DFT results

HfPt₆Ga (P4/mmm), neutral Ga-on-Pt antisite (GaPt) (next to 4 Hf and 8 Pt), 32-atom cell, from the pure elements / GGA-PBEsol / ΔEf: 0.2 eV
NbW₂Mo₅ (I4/mmm), neutral Nb-on-W antisite (NbW), 32-atom cell, from the pure elements / r²SCAN / ΔEf: -0.3 eV
ordered InSe₀.₈₇₅S₀.₁₂₅ (P3m1), neutral In monovacancy (VIn) (site 2 of 8), 48-atom cell, from the pure elements / HSE06+D3(BJ) (remark: doubtful: it includes the strain energy of another functional's geometry) / ΔEf: 3.1 eV
Y2Ni4SnGe3 (P-4m2), neutral Ge-on-Ni antisite (site 2 of 3), 30-atom cell, from the pure elements / GGA-PBEsol (remark: doubtful) / ΔEf: 0.8 eV